{"formula": "fluorinated monoclinic HfO2(-111) surface with 18.3 F atoms per nm²", "case": "one impact of a neutral 25 eV He atom, incident along the normal, on a line that passes 1.14 Å from F 1.0 Å above the top and 1.30 Å from Hf 0.5 Å below the top, slab at 0 K", "xc": "r2SCAN molecular dynamics", "remark": "not checked against measurements; the slab is thin for this impact; one trajectory, not a mean", "relaxed depth of the He that stays (below the host's highest atom, negative above it) [Å]": 5.1, "distance from the He that stays to the nearest F atom (after relaxing) [Å]": 1.86, "number of the slab's bonds left broken (between the atoms that remain, after relaxing)": 1, "number of new bonds in the slab (between the atoms that remain, after relaxing)": 0.00}